First-principles data

formula	symmetry	method	result
RaMgCr2O8	P-3m1	r²SCAN shifted to the HSE06 gap	refractive index for 589 nm light polarised normal to the c axis 2.03; refractive index n in the crystallographic c direction at λ = 589 nm 2.00
YPaSe4	C2/m, monoclinic	r²SCAN+rVV10 shifted to the HSE06 gap	refractive index at 589 nm nearly normal to the bc plane 2.53; refractive index nb at 589 nm 3.01; n(589 nm) at 6° from c 3.05
H2Te2S4	P1, triclinic	r²SCAN+rVV10 shifted to the HSE06 gap	n(589 nm) at 19° from c 2.68; RI at 589 nm (vibration direction 27° from a) 3.48; n (λ = 589 nm, E at 27° to b) 3.72
FrCo(SO4)2	P-1, triclinic	r²SCAN+U shifted to the HSE06 gap	n(589 nm) at 53° from c 1.76; n (λ = 589 nm, E at 45° to b) 1.83; RI at 589 nm (vibration direction 37° from a) 2.08